First-principles data

Task: estimate the DFT-LDA result for the (11-20) surface of Pb2SnSTe2 (P-3m1) (8.8 Å film).
Answer: IP 4.68 eV

Q: What does HSE give for the tetragonal GdZnAsO (100) surface (P4/nmm, no. 129) (5.9 Å thick layer)?
A: The IP is 3.81 eV.

Q: What does BEEF-vdW give for a nanosheet of monoclinic TaMoReSe6 (Cm, no. 8) (3L)?
A: The IP is 5.31 eV.

Task: estimate the r²SCAN result for a slab cut parallel to the (10-11) plane of SrO (≈15 Å thick, O → S substitution at the outermost O sites).
Answer: IP 6.71 eV

Task: estimate the DFT-LDA result for the (001) surface of scheelite-type CsTcO4 (I41/a) (7.0 Å film).
Answer: IP 7.27 eV

Q: What does HSE give for the monoclinic BaAgVTe3 (001) surface (P21/m, no. 11) (9.5 Å thick layer)?
A: The IP is 5.20 eV.

Task: estimate the GGA-PBEsol result for the orthorhombic MgCd2STe2 (010) surface (Imm2, no. 44) (13.2 Å thick layer).
Answer: IP 5.52 eV

Task: estimate the HSE result for a (110) film of BaPdTe (about 11 Å thick (on the ordered crystal's own axes), with Ca for the outermost Ba).
Answer: IP 4.38 eV

Q: What does TASK give for the monoclinic CsHgBrI2 (110) surface (P21/m, no. 11) (10.2 Å thick layer)?
A: The IP is 6.78 eV.

Task: estimate the r2SCAN+D3(BJ) result for a nanosheet of monoclinic ZrSeTe (P21/m, no. 11) (1L).
Answer: IP 5.13 eV

Task: estimate the HSE result for the (110) surface of MgVO3 (Cmcm) (14.0 Å film).
Answer: IP 5.75 eV

Task: estimate the HISS+SOC result for the orthorhombic CsAc2F7 (100) surface (Cmmm, no. 65) (3.9 Å thick layer).
Answer: IP 9.50 eV

Task: estimate the r2SCAN+D4 result for the (100) surface of Cd2OSe (Pnma) (15.0 Å film).
Answer: IP 5.03 eV

Q: What does r²SCAN give for the corundum-type V2O3 (10-11) surface (6.0 Å thick layer)?
A: The IP is 4.14 eV.

Task: estimate the HSE result for the (11-20) surface of La2FeCoO6 (R-3) (10.9 Å film).
Answer: IP 6.33 eV

Task: estimate the r²SCAN result for the orthorhombic In2AlP3 (110) surface (Cmc21, no. 36) (8.0 Å thick layer).
Answer: IP 5.77 eV